Calculated properties

At the r²SCAN level, rock-salt MnN [Fm-3m] shows a ΔE for N2 release of 1.20 eV per molecule and a mass loss as N2 in the first decomposition step of 6.8 %.